{"compound": "a parallel bilayer of HfSe2 on ZrSe2 sliding from AbC AbC to AbC BcA stacking", "system": "sites lettered from the bottom, anions in capitals, strained to a common lattice", "method": "rev-vdW-DF2", "remark": "not checked against measurements; sensitive to the choice of valence shells", "interlayer binding energy (in AbC AbC stacking) [meV/Å²]": 20.43, "sliding barrier (out of AbC AbC stacking) [meV per unit cell]": 38.56, "sliding barrier per area (out of AbC AbC stacking) [meV/Å²]": 3.165, "sliding barrier (out of AbC BcA stacking) [meV per unit cell]": 2.28, "peak interlayer shear stress (out of AbC AbC stacking) [MPa]": 554}
{"compound": "bilayer of WSSe (S-W-Se from the bottom) on MoSe2 sliding from AbA BcB to AbA CaC stacking", "system": "site letters run upward, cations lowercase and anions uppercase, layers constrained to equal in-plane lattice constants", "method": "rev-vdW-DF2", "remark": "not checked against measurements; sensitive to the choice of valence shells", "interlayer binding energy (in AbA BcB stacking) [meV/Å²]": 22.76, "sliding barrier (out of AbA BcB stacking) [meV per unit cell]": 20.04, "sliding barrier per area (out of AbA BcB stacking) [meV/Å²]": 2.176, "interlayer slip barrier from AbA CaC stacking [meV per unit cell]": 13.86, "peak interlayer shear stress (out of AbA BcB stacking) [MPa]": 561}
{"compound": "WS2/Ga2S3 heterobilayer with polar α-In2Se3-type Ga2S3", "system": "2×2 on √3×√3 R30°, polar layer lattice-matched by strain and polarized away from WS2, contact on its octahedral side", "method": "rev-vdW-DF2", "remark": "not checked against measurements", "interlayer E_bind [meV/Å²]": 16.03, "vdW gap d_vdW (atomic plane to atomic plane) [Å]": 3.320, "electrostatic potential difference (top vacuum minus bottom vacuum) [V]": -1.339}
{"compound": "an antiparallel bilayer of SnSe2 on ZrSe2 sliding from AbC AcB to AbC BaC stacking", "system": "sites lettered from the bottom, anions in capitals, strained to a common lattice", "method": "LDA", "remark": "not checked against measurements; the LDA lacks long-range dispersion", "interlayer binding energy (in AbC AcB stacking) [meV/Å²]": 13.49}